DFT results

1. clean TiN(100), 1,3-dimethylimidazol-2-ylidene adsorbed, A = 1.16 nm² per cell: r2SCAN+rVV10 minimum C(molecule)–Ti(surface) distance 2.30 angstrom, sum of the Bader net atomic charges over the adsorbed molecule -0.02 e
2. bare TiSi2 (C54) (001), bis(cyclopentadienyl)dimethylhafnium adsorbed, A = 1.57 nm² per cell: r2SCAN+rVV10 (remark: a lower, reacted state exists; the slab has a lower form) minimum C(molecule)–Ti(surface) distance 2.62 angstrom, sum of the Bader net atomic charges over the adsorbed molecule -0.06 e